FrInO2 (I-42d, No. 122); HSE06 hybrid DFT; computed band gap 3.09 eV
KGa2Cl7 (Pna2_1, No. 33); HSE06 hybrid DFT; computed band gap 5.81 eV
Sr3(Se2O5)(SeO3)Cl2 (Pnma, No. 62); r2SCAN meta-GGA; computed band gap 3.99 eV
Cs2TlCa2Cl7 (I4/mmm, No. 139); r2SCAN+rVV10; computed band gap 5.01 eV
alpha-cristobalite SiO2 (P41212); GW (G0W0 from r2SCAN); computed band gap 9.59 eV [lab value: SiO2 (phase not stated): band gap 9.0 eV (300 K)]
Tl2HgHfCl6 (R3, No. 146); r2SCAN+rVV10; computed band gap 3.70 eV
LaPd2Al4Si (P4/nmm, No. 129); r2SCAN meta-GGA; computed band gap 0.00 eV
BaAg2VSeS3 (P1); r2SCAN meta-GGA; computed band gap 0.00 eV